DFT results

compound	space group	case	method	result
AlB2P3	P3m1, no. 156	-	HSEsol	computed band-gap energy 0.84 eV
AuInSn(001)	C2/m, no. 12	17.4 Å film	PBE	work function φ 4.03 eV